* Bi2CdS4 in C2/m, spin-unpolarized: r2SCAN+rVV10 calculated least direct gap 1.78 eV
* Ba2NiSbO6 in R-3m: DFT (r2SCAN) net magnetic moment 0.00 μB per atom
* ScCo4Be8 in I4/mmm: DFT (r2SCAN) shear modulus 114 GPa, Young's modulus 269 GPa
* Cu2FeGaTe4 in P-4m2: r2SCAN+rVV10 largest atomic moment 3.40 μB, magnetisation 0.00 T, lead of parallel spins over the best other order -310 meV per magnetic atom
* Zr3Nb4N8 in R3m: DFT (r2SCAN) calculated band gap 0.00 eV
* BiSnF5 in P4mm: r2SCAN+rVV10 volume 15.0 Å³ per atom
* FePtSi2 in Pmn21: DFT (r2SCAN) largest atomic moment 1.65 μB, magnetisation 0.00 T, size of the spin polarisation at Fermi level 0.00 %, lead of parallel spins over the best other order -28 meV per magnetic atom
* Sn2Ge2Sb5 in R3m: r2SCAN+rVV10 density 6.12 g/cm³, energy above competing phases 33 meV/atom, cohesive energy 3.20 eV/atom, states at Fermi level 0.06 per eV per atom